According to DFT-LDA, the rutile modification of TiO2 ((110) film at +3% biaxial strain, space group Ima2) (remark: not checked against measurements) has an energy of the strained cell relative to the stress-free cell of 79.5 meV per formula unit and a mean in-plane stress σ∥ (tension positive) of 12.0 GPa.